Computed values

Σ = 3 (111) boundary in tungsten with S_W at the site of small free volume | PET-MAD (a learned potential) | per-defect segregation energy -3.09 eV | grain boundary energy (GBE) -0.481 J m-2 | GB expansion e_GB 0.907 Å
a Σ5(210) grain boundary in Cu with S in hole 1 | PET-MAD (a learned potential) | per-defect segregation energy -1.01 eV | grain boundary energy (GBE) -0.166 J m-2 | GB expansion e_GB 1.27 Å
Σ5 (310) boundary in copper | PET-MAD (a learned potential, grain ang: 20, relaxed ang: 14) | grain boundary energy (GBE) 0.947 J m-2 | GB expansion e_GB 0.303 Å
B substituting for Si in atomic layer 1 of the interface between amorphous Pt0.50Si0.50 and Si (site 1, coordinated by 2 Pt and 2 Si, sample 2) | a tunnelling model on r2SCAN (VASP, relaxed, spin orbit: False) | log10 of the specific contact resistance in Ω cm² -9.26